{"formula": "Sc7As3", "sg": "P63mc", "xc": "DFT (r2SCAN)", "Sc–As nearest-neighbor distance [Å]": 2.70}
{"formula": "monoclinic Ba₂Rh₂Ga₃", "sg": "C2/m", "xc": "DFT (r2SCAN)", "ρλ along the worst axis [×10⁻¹⁶ Ω m²]": 28.8}